At the CCSD(T)//ωB97X-D3(BJ) level, gaseous AlCl2(dmp) (name: dichloro(3-dimethylaminopropyl)aluminium) (remark: not checked against measurements; the ion is at best metastable) shows a first VDE of the corresponding monoanion of 1.47 eV. According to PBE0-D3(BJ)//ωB97X-D3(BJ), gaseous PtHMe(cod) (name: (1,5-cyclooctadiene)hydrido(methyl)platinum) (remark: not checked against measurements; the ion is at best metastable) has a first VDE of the corresponding monoanion of 0.22 eV. According to PBE0-D3(BJ)//ωB97X-D3(BJ), gaseous GaMe2(iPr-amd) (name: (N,N'-diisopropylacetamidinato)dimethylgallium) (remark: not checked against measurements; the ion is at best metastable) has a first VDE of the corresponding monoanion of 0.38 eV. According to B2GP-PLYP-D3(BJ)//ωB97X-D3(BJ), gaseous CoH(cod) (name: (1,5-cyclooctadiene)hydridocobalt) (remark: not checked against measurements; spin-contaminated) has a first VDE of the corresponding monoanion of 0.40 eV. At the PBE0-D3(BJ)//ωB97X-D3(BJ) level, gaseous Fe(CO)3(PF3) (name: tricarbonyl(trifluorophosphine)iron) (remark: not checked against measurements) shows a first VDE of the corresponding monoanion of 3.15 eV.